With transition-state theory on RPBE//r2SCAN+rVV10, we obtain for the etch step (*Si)(*SiH)2SiH + NH3(g) → (*SiH)2SiH(NH2) + *SiH (NH3 breaking the Si-Si back bond) on Si(110):H (1 H per top Si) (cell area 1.25 nm²) (remark: r2SCAN+rVV10 missed its lab check on barriers) a log10 of the forward rate per vacant site (s⁻¹) from the gas at a reactant partial pressure of 1 Torr and 25 °C of -20.7, a log10 of the forward rate per vacant site (s⁻¹) from the gas at a reactant partial pressure of 1 Torr and 250 °C of -10.9 and a log10 of the forward rate per vacant site (s⁻¹) from the gas at a reactant partial pressure of 1 Torr and 600 °C of -5.5.